Simulation summary

1. substitutional In on an Al site near the amorphous Al2O3/amorphous InGa3Zn2O8 interface, 1.3 Å into the amorphous Al2O3 from interface 2, at a site bonded to 4 O: r²SCAN (remark: one site in one model; shallow levels aren't counted) stable charge across the gap of amorphous InGa3Zn2O8 0.00 e